Computed values

When one impact of a neutral 50 eV Ar atom on amorphous SiO2 slab bearing 1.4 free OH groups per square nanometer (incident along the normal, aimed at a point 0.1 Å from the highest Si atom, on a line that passes 1.28 Å from O at the top and 1.96 Å from H 0.1 Å above the top, slab at 0 K, at the moment of the greatest force on the projectile) is calculated with PBEsol on r²SCAN geometries (remark: not checked against measurements; one trajectory, not a mean; a learned potential made the glass), the potential energy U, with U = 0 for the slab at rest and the projectile infinitely far away is 23.24 eV.
When one impact of a neutral 25 eV Ar atom on hydroxylated monoclinic HfO2 (-111) with terminal and bridging OH densities of 2.3 and 2.3 nm⁻², after substitution of Cl for OH at 3.1 nm⁻² (θ = 0°, aim point 0.1 Å from the topmost Hf atom, impact parameters 1.87 Å to O at the top and 0.10 Å to Hf at 1.0 Å below the top, T = 0 K, at peak force on the projectile) is calculated with PBEsol on r²SCAN geometries (remark: not checked against measurements; one trajectory, not a mean), the potential energy U, with U = 0 for the slab at rest and the projectile infinitely far away is 19.16 eV.
We ran RPBE on r²SCAN geometries on one impact of a neutral 25 eV Ne atom on rearranged form of amorphous Si3N4 with F and NH (incident along the normal, aimed at a point 0.1 Å from the highest Si atom, on a line that passes 0.69 Å from F 0.6 Å above the top and 0.10 Å from Si 0.8 Å below the top, slab at 0 K, at the moment of the greatest force on the projectile) (remark: not checked against measurements; one trajectory, not a mean; a learned potential made the glass) and found that its potential energy U, with U = 0 for the slab at rest and the projectile infinitely far away is 9.96 eV.